Calculations on CuZn2P2O8 (P-1) with MACE-MPA-0 (machine-learned potential) yield a ΔEf of -1.94 eV atom⁻¹.
With HSE06 hybrid DFT, we obtain for TaSn2PtTe8 (P3m1) (remark: doubtful: it includes the strain energy of another functional's geometry) a ΔEf of -0.25 eV atom⁻¹.